DFT results

Formula & Theory & Remark & Minimum energy thermochemically required for the reaction at 0 K [eV] \\
\hline
gas-phase dissociative electron attachment e⁻ + GeH2(NMe2)2 → GeH(NMe2)2⁻ + H & B2GP-PLYP-D3(BJ)//ωB97X-D3(BJ) & not checked against measurements & 1.77 \\
gas-phase DI channel e⁻ + CdH2 → 2e⁻ + CdH⁺ + H & r²SCAN-D4//ωB97X-D3(BJ) & not checked against measurements & 10.69 \\
electron-induced dipolar dissociation of gaseous IrOI2 into I⁻ and IrOI⁺ & r²SCAN-D4//ωB97X-D3(BJ) & not checked against measurements; a ground state's spin is unsure & 8.58 \\
gas-phase dissociative electron attachment e⁻ + SiMeI → SiI + CH3⁻ & ωB97M-V//ωB97X-D3(BJ) & not checked against measurements & 3.05 \\